Computed values

Mg4Pd3Au in R-3m, neutral Mg vacancy (14-fold site), 32-atom cell, from the pure elements / r²SCAN+SOC (remark: doubtful: it includes the strain energy of another functional's geometry) / defect formation enthalpy ΔH_f 2.4 eV
Sr2PdNi3Ge4 in C222, No. 21 / PBEsol / lattice parameter along the a axis 5.946 Å / b-axis lattice constant 5.949 Å / unit-cell edge length c 9.833 Å